Simulation summary

When MoBr2Cl (C2/c) is calculated with DFT (r2SCAN), the ΔHf is -0.83 eV atom⁻¹.

We ran DFT-PBEsol on Zr3Cd (I4/mmm) and found that its ΔHf is -0.11 eV atom⁻¹.